tetragonal Co3 Nb1 (space group I4/mmm)
functional: GGA-PBEsol
remark: doubtful
net magnetization: 0.47 μB/atom
experimental value: Co3 Nb1 (C15, Fd-3m): saturation moment per atom 0.128 μB

tetragonal Cr1 Mg4 S1 Te4 (space group I-4)
functional: r2SCAN meta-GGA
net magnetization: 0.40 μB/atom